rhombohedral BaTl2MoWO8 (space group R3m) by DFT (LDA) (remark: doubtful: it includes the strain energy of another functional's geometry) => energy of mixing from BaTl2Mo2O8 and BaTl2W2O8 in the R-3m structure 0.086 meV/atom